Computed values

| Formula | Space group | Functional | N(E_F) [per eV per atom] |
|---|---|---|---|
| Y2Pd5Ga4 | Fmmm | r²SCAN | 0.54 |